DFT results

| formula | symmetry | system | functional | remark | result |
|---|---|---|---|---|---|
| reaction Si2Cl6* → 2 SiCl3* on Si-terminated tetragonal MoSi2(112) precovered with 2.4 (CH3)3CN per nm² | - | 1.65 nm² cell | optB88-vdW//rev-vdW-DF2 | the same calculation in rev-vdW-DF2 missed its lab check on clean surfaces' barriers; the clean surface's value is doubtful; only an estimate, as no saddle converged; the clean surface's cell may differ in width; it binds differently on the clean surface | ΔE_TS relative to the clean surface (gas-phase reference for both) 0.87 eV |
| amorphous In-Ga oxide (In:Ga = 2:1) | - | O atom (neighbours Ga at 1.87 Å (which has 4 O), Ga at 1.92 Å (5 O), In at 2.10 Å (6 O); 2.48 Å from the defect) at an O vacancy (charge +2; the missing O was bonded to 1 In and 2 Ga; nearest metals Ga at 2.1 Å, In at 2.2 Å, Ga at 2.6 Å, Ga at 2.8 Å and In at 3.6 Å), 1 eV broadening, energy scale calibrated to ZnO's measured peak | LAK with a full core hole on r2SCAN geometries | not checked against measurements; a learned potential made the glass; includes a lasting rearrangement of the glass | X-ray absorption cross-section σ at O K-edge peak 1 of 3 1.34 Mb; σ_abs at O K-edge peak 2 of 3 0.63 Mb; O K-edge XANES intensity at the top of peak 3 of 3 (as a cross section) 0.57 Mb |
| a single Sn adatom at an A step (with a square microfacet) of Ti(0001) | - | - | transition-state theory on r2SCAN+rVV10 with PBEsol's prefactor | this method missed its lab check on barriers | Γ_hop per path for step descent at 25 °C 1.8e-06 s⁻¹; Γ_hop per path for step descent at 100 °C 0.0085 s⁻¹; Γ_hop per path for step descent at 250 °C 130 s⁻¹; Γ_hop per path for step descent at 400 °C 29000 s⁻¹ |
| Al1 N1 | - | pair made of Ca substituting for Al and Ga substituting for Al, charge 0, spin 1/2, about C1 symmetry, nucleus: Ca with 5 N at 2.18 to 2.92 Å, part of the defect, 2.22 Å from the atom with the most spin | DD-PBE0 on HSE06 geometries | - | ⁴³Ca nuclear quadrupole coupling constant -3.97 MHz; spin density integrated over the atom's Voronoi cell 0.047 electrons |
| Ru substitution for Ni at the coincidence-lattice interface between NiAl(110) and O-terminated α-quartz SiO2(0001) | - | one solute atom per 1.74 nm², matched at 15:8 surface cells, rotated by 30°, SiO2 strained by 2.9% and 0.8% | RPBE | not checked against measurements; an idealized interface, with no sites tried inside the SiO2; the partner has distorted | min E_seg vs. substitutional solute in bulk NiAl (E_seg < 0: segregation favored) -0.34 eV |
| In1 P1 | - | Ge substituting for P, charge 0, spin 1/2, about C1 symmetry, nucleus: P with 4 In at 2.55 to 2.58 Å, 4.13 Å from the atom with the most spin | r2SCAN on HSE06 geometries | sensitive to the k-mesh; the isotropic part lacks core polarization | ³¹P isotropic hyperfine interaction a_iso 26.1 MHz; dipolar ³¹P hyperfine coupling T (A∥ = A_iso + 2T) 15.7 MHz |
| (1-102)-oriented α-Al2O3 with a hydroxylated surface (4.1 terminal and 4.1 bridging OH sites/nm²) | - | band of the antisymmetric C-H stretch of CH3 bonded to Si (6 modes per cell) at the reacting site after the step O-H* + SiMe3(NMe2) → O-SiMe3* + HNMe2, 1.2 nm² cell | r2SCAN+rVV10 | such values missed their lab check in r2SCAN+rVV10; the product may have lower forms | intensity-weighted band center in the harmonic approximation 3076 cm^-1; anharmonicity-corrected wavenumber (Morse model) 2948 cm^-1; harmonic frequency of the deuterated isotopologue (D replacing H) 2274 cm^-1 |
| polar orthorhombic (Pca21) HfO2 with Ce on 12.5% of the cation sites | - | (111) film at 0% biaxial strain, one quasi-random Hf28Ce4O64 cell, uniform polarization reversal with oxygen crossing the cation planes, through Pbcm | r2SCAN+rVV10 | - | volume per cation site (TS) 33.56 Å³; computed E_gap (at the transition state) 2.22 eV |
| [Zr(OH)4(H2O)2](aq) + C7H6O2(aq) = [Zr(C7H5O2)(OH)3(H2O)2](aq) + H2O | - | ligand, in any protonation state: benzoate | PBE0-D3(BJ)/SMD//B3LYP-D4 with 12 explicit outer waters | not checked against measurements, and ωB97M-V/SMD's mean absolute error on binding constants is 2.5 log units | log K_eq at 25 °C 3.5 |
| Hf1 O4 Zr1 | Pc | pair made of Al substituting for Hf and an interstitial H atom, polar orthorhombic phase, Hf and Zr in alternate (001) planes, charge -1, spin 1/2, about C1 symmetry, nucleus: Zr with 7 O at 2.04 to 2.31 Å, 3.55 Å from the atom with the most spin | PBEsol on HSE06 geometries | not checked against measurements; this charge is never the stable one | ⁹¹Zr nuclear quadrupole coupling constant (NQCC) 20.7 MHz |
| CHC(O)CO adsorbed on Ir(100) | - | - | RPBE//rev-vdW-DF2 | the same calculation in rev-vdW-DF2 missed its lab check | formation energy referenced to gas-phase CH4, H2O and H2 5.28 eV |
| amorphous Ga-Zn mixed oxide with a molar Ga-to-Zn ratio of 1:5 | - | O atom (bonded to 4 Zn; 3.55 Å from the defect) at an O vacancy holding two H (charge 0; as two H on metals; the missing O was bonded to 1 Ga and 3 Zn; nearest metals Ga at 1.6 Å, Zn at 2.1 Å, Zn at 2.2 Å, Zn at 3.0 Å and Zn at 3.5 Å) | r2SCAN | not checked against measurements; a learned potential made the glass; includes a lasting rearrangement of the glass; with the core hole its sign may differ | O 1s BE shift (initial state only) vs. mean O BE of the defect-free film -0.48 eV; initial-state O 1s core-level binding energy shift relative to the same atom in the defect-free structure 0.06 eV |
| O dangling bond (backed by one Si) near the interface of SiO2 on the polar faces of 4H-SiC | - | 3.3 Å into the amorphous SiO2 from interface 1, the Si face, (0001), of 4H-SiC against SiO2, total charge +1, reaction: among the atoms of O-H + H on an anion, a step that breaks Si-C, O-H and O-H and forms C-H and O-H | HISS + transition-state theory with a kT/h prefactor | one path at one site in one model; a more direct path may be much lower; an end point may not be fully relaxed; more than one step, with one saddle converged; the same calculation in HSE06 missed its lab check | log10(k_forward [s⁻¹]), ZPE included, at 125 °C -5.1; log10(k_forward [s⁻¹]), ZPE included, at 400 °C 2.5; log10 of the backward rate constant in s⁻¹, including ZPE correction, at 125 °C -18.4; log10 of the backward rate constant in s⁻¹, including ZPE correction, at 400 °C -5.4 |
| amorphous In-Ga oxide (In:Ga = 1:2) | - | Ga atom (bonded to 5 O; to 4 O without the defect; 2.67 Å from the defect) at interstitial H (charge +1; as a hydroxyl; nearest metals Ga at 2.2 Å, Ga at 2.4 Å, Ga at 2.7 Å, Ga at 2.7 Å and Ga at 2.8 Å) | HSE06 on r2SCAN geometries | such values missed their lab check; a learned potential made the glass; includes a lasting rearrangement of the glass | quadrupole interaction constant C_Q of the ⁷¹Ga nucleus 26.1 MHz |
| an interstitial O2 molecule in amorphous In-Ga oxide (In:Ga = 1:5) | - | at a site beside a void where it rests at charge 0 as a triplet O2 molecule, with O bonded to no metal, and O bonded to no metal | HSE06 (relaxed in HSE06) | a learned potential made the glass; not checked against measurements, and a related check on crystals missed; one site in one model | U_eff 0.52 eV |
| Ge-Ge + H complex at a regular bond near the nitrided GeO2/Ge(001) interface | - | 1.1 Å into the Ge from interface 2 | HSE06 | one site in one model; the passivant doesn't stay bonded at the defect; the defect moves or rebonds away from this site; not checked against measurements | detachment energy of hydrogen as a free atom, with the charge state staying at 0 1.90 eV |
| amorphous In-Ga-Zn-O (In:Ga:Zn = 2:1:1) | - | O atom (bonded to 2 Ga and 2 Zn; 3.63 Å from the defect) at interstitial H (charge +1; as a hydroxyl; nearest metals Ga at 2.4 Å, Ga at 2.6 Å, Ga at 2.8 Å, In at 3.1 Å and Zn at 3.1 Å) | LAK on r2SCAN geometries | such values missed their lab check; a learned potential made the glass | ¹⁷O quadrupolar coupling constant C_Q -3.04 MHz |
| N monomer on Ru(10-10) | - | - | RPBE | the same calculation in r2SCAN+rVV10 missed its lab check on barriers; the slab's magnetism may be an artefact | activation energy for adatom hopping along the easiest direction 0.620 eV |
| silicon vacancy close to the Si(111)/Si3N4 interface | - | 0.7 Å into the Si from interface 1, at a site bonded to 1 N + 3 Si | r2SCAN | one site in one model; shallow levels aren't counted; a nearby site is lower; a lower state of another sort isn't counted; the defect moves or rebonds away from this site; includes a wider rearrangement of the stack | charge state of lowest formation energy with E_F at the silicon valence band edge 2 e; stable charge state at the Si CBM -1 e |
| α-cristobalite SiO2(101) with 4.9 single silanols per nm² | - | reaction B-O-H* + ZnEt2 → B-O-ZnEt* + C2H6 (next cycle's ligand exchange; following O-H* + BCl3 → O-BCl2* + HCl and then O-BCl2* + H2O → O-BCl(OH)* + HCl and then O-BCl(OH)* + H2O → O-B(OH)2* + HCl; the grafted B is bonded to one O of the surface), 1.63 nm² cell | transition-state theory on HSE06-D3(BJ)//r2SCAN+rVV10 | r2SCAN+rVV10 missed its lab check on barriers | decadic logarithm of the rate of passage over the barrier (s⁻¹ per empty site) starting from gas at 1 Torr and 100 °C 0.7; decadic logarithm of the rate of passage over the barrier (s⁻¹ per empty site) starting from gas at 1 Torr and 200 °C 0.5; decadic logarithm of the rate of passage over the barrier (s⁻¹ per empty site) starting from gas at 1 Torr and 300 °C 0.5; decadic logarithm of the rate of passage over the barrier (s⁻¹ per empty site) starting from gas at 1 Torr and 400 °C 0.4; log10(k_f/s⁻¹) at 100 °C starting from the adsorbed pre-reaction complex 4.0; log10(k_f/s⁻¹) at 200 °C starting from the adsorbed pre-reaction complex 5.7 |
| hydroxylated wurtzite ZnO(0001) (5.6 bridging OH/nm²) | - | surface O atom (bonded to 3 Zn, and to Zn of the adsorbate; level with the adsorbate-free surface's top heavy atom) beside the adsorbed product of the step O-ZnEt* + N2O → O-Zn(OEt)* + N2 (earlier: ZnEt2 binds at O-H and loses Et as C2H6), coverage 0.92 per nm² | r2SCAN ΔSCF on r2SCAN+rVV10 geometries | its lab check passed, but had no case like this; the slab has an unscreened polarization field; the slab's own field lowers the top's lines by roughly 0.2 eV against the substrate's; the product may have lower forms | O 1s core ionization energy (relative to the vacuum level of the surface with no adsorbate, calibrated using one experimental peak) 532.72 eV; O 1s binding energy shift relative to the substrate peak -0.56 eV; initial-state contribution to the O 1s core-level shift relative to the substrate peak -0.46 eV |
| amorphous Ga-Zn mixed oxide with a molar Ga-to-Zn ratio of 5:1 | - | O atom (neighbours Ga at 1.80 Å (which has 4 O), Ga at 1.83 Å (5 O), Zn at 2.07 Å (4 O)), defect-free, quenched sample 4 | r2SCAN | not checked against measurements; a learned potential made the glass | O 1s BE shift (initial state only) vs. mean O BE of the defect-free film -0.18 eV |
| BN | F-43m | Cu on B's site, charge 0, spin 1, about C2v symmetry, nucleus: N with 3 B at 1.53 to 1.54 Å and 1 Cu at 1.82 Å, 1.82 Å from the atom with the most spin, mean of 2 alike | DD-PBE0 on HSE06 geometries | - | ¹⁴N isotropic hyperfine coupling constant 11.2 MHz; dipolar hyperfine coupling T of ¹⁴N (A∥ = A_iso + 2T) 9.04 MHz; ¹⁴N NQCC 0.88 MHz; spin density integrated over the atom's Voronoi cell 0.315 electrons |
| RuAl(110) (clean surface) | - | C atom (bonded to 2 H and 2 C; one of 2 alike) of intact adsorbed (benzene)(1,3-cyclohexadiene)ruthenium, coverage 1.00 per nm² | r2SCAN ΔSCF on r2SCAN+rVV10 geometries | not checked against measurements; partly dissociated, with a bond stretched by over 18%; at best metastable, as a reacted form is lower | core-level C 1s binding-energy shift (relative to C bonded to 2 H and 2 C in gaseous Ru(C6H6)(chd), after adding the adsorbate-free surface's work function) -0.57 eV; initial-state part of the C 1s shift (relative to C bonded to 2 H and 2 C in gaseous Ru(C6H6)(chd), after adding the adsorbate-free surface's work function) 1.45 eV; final-state (screening) part of the C 1s shift (relative to C bonded to 2 H and 2 C in gaseous Ru(C6H6)(chd), after adding the adsorbate-free surface's work function) -2.02 eV |
| NiCl2 surface species on a NiAl(100) slab with aluminum termination | - | - | r2SCAN+rVV10//rev-vdW-DF2 | the same calculation in rev-vdW-DF2 missed its lab check | energy of adsorption (negative = exothermic) -5.37 eV; formation energy E_f with respect to solid nickel and gaseous HCl and H2 -4.30 eV |
| reaction MoO2I2(g) + SiH2Cl2(g) → MoO2(SiHCl2)I(g) + HI(g) | - | - | ωB97M-V//ωB97X-D3(BJ) | not checked against measurements; a species has a lower, rearranged form | enthalpy change of the reaction at 298 K 110.8 kJ/mol; reaction free energy ΔG at 100 °C and 1 bar 114.8 kJ/mol; reaction free energy ΔG at 200 °C and 1 bar 116.7 kJ/mol; reaction free energy ΔG at 300 °C and 1 bar 118.5 kJ/mol; reaction free energy ΔG at 400 °C and 1 bar 120.4 kJ/mol |
| amorphous In-Zn mixed oxide with a molar In-to-Zn ratio of 2:1 | - | In atom (bonded to 4 O and 1 H; to 5 O without the defect; 2.15 Å from the defect) at an O vacancy holding one H (charge +1; as H on metal; the missing O was bonded to 4 In and 1 Zn; nearest metals Zn at 2.1 Å, In at 2.3 Å, In at 2.3 Å, In at 2.5 Å and In at 2.7 Å) | LAK on r2SCAN geometries | such values missed their lab check, which had only other elements; a learned potential made the glass | C_Q (e²qQ/h) of ¹¹⁵In -251 MHz |
| AlSb (F-43m) with Te on 1.56% of the Sb sites (2.7×10²⁰ cm⁻³) | - | periodic array of neutral dopants, at the undoped r2SCAN+rVV10 lattice, no spin-orbit coupling | LAK on r2SCAN geometries | not checked against measurements | L-valley energy relative to the conduction band minimum in the undoped host 0.216 eV; shift of the L-point conduction band valley relative to E_C after doping -0.003 eV; Γ-valley energy relative to the conduction band minimum in the undoped host 0.706 eV; Gamma-valley energy shift with respect to the CB edge due to doping 0.004 eV |
| reaction Rh(hfac)(CO)2* → Rh(CF3C(O)CC(CF3)O)(CO)2* + H* on Rh(111) precovered with 7.6 H per nm² | - | 1.57 nm² cell, hfac: hexafluoroacetylacetonate | harmonic transition-state theory on RPBE//rev-vdW-DF2 | may be too fast, as any rise to the separated fragments isn't counted | log10 of the forward rate constant in s⁻¹ at 200 °C 1.2; log10 of the forward rate constant in s⁻¹ at 300 °C 3.4; log10 of the forward rate constant in s⁻¹ at 400 °C 4.9; log10 of the probability of reaction per impinging gas molecule at 300 °C, provided the layer does not block it -16.4 |
| SiO2 over Si3N4 | - | N atom (bonded to 2 Si at 1.73 to 1.79 Å and 1 Sb at 2.07 Å; bonded to the added Sb; 5.0 Å into the amorphous Si3N4 from the other interface) at a Si dangling bond (backed by three N) with Sb in place of the Si (charge +1; spin moment 1 μB; 6.7 Å into the amorphous Si3N4 from the interface) in a stack | HSE06 ΔSCF | atoms' shifts narrowly missed their lab check; one small model of the interface; the mean of any spin-split line | E_B(N 1s, with defect) − E_B(N 1s, same atom without defect) 0.28 eV |
| ruthenium substituting for tungsten next to one hydrogen adatom in free-standing monolayer 2H-WSe2 | - | - | r2SCAN+rVV10 | the same atoms are lower as another defect; such values missed their lab check | ε(0/1+) − E_v 0.62 eV; E_c − ε(0/1+) 1.08 eV; (+1/0) transition level referenced to vacuum -4.73 eV; ε(1-/0) − E_v 1.40 eV; E_c − ε(1-/0) 0.30 eV; (0/-1) transition level referenced to vacuum -3.94 eV |
| V_O–N complex near the a-HfO2/1L-WS2 interface | - | 1.1 Å into the amorphous HfO2 from interface 1 | HISS | one site in one model; not checked against measurements | detachment energy of nitrogen as a free atom, with the charge state staying at +1 4.48 eV |